Within r2SCAN with HSE06 band edges, YSi on AlGaN2(000-1) (remark: this method failed its lab check) is found to have a barrier height ΦBn of 1.91 eV and a barrier height ΦBp of 2.27 eV. Within r2SCAN+rVV10 with HSE06 band edges, BaTiF6(10-10) contacted by NdZn(100) (remark: this method failed a lab check: a barrier's change between two metals on one substrate; 4f levels left out) is found to have a barrier height ΦBn of 0.48 eV and a barrier height ΦBp of 6.16 eV.